| Formula | Space group | Method | Result |
|---|---|---|---|
| Be1 Na2 Se4 Si1 | No. 5 | DFT (r2SCAN) | formation energy -0.97 eV/atom |
| Be3 Mg1 Te6 Zn2 | No. 5 | hybrid DFT (HSE06) | computed band gap 2.85 eV |